Calculated properties

Calculations on a neutral Se vacancy in CaCu2Bi2O4Se2 [I4/mmm] (33-atom cell) with r2SCAN+D3(BJ) yield a density of electronic states g(E) within roughly 0.4 eV on either side of the Fermi level of 0.470 states/eV per atom.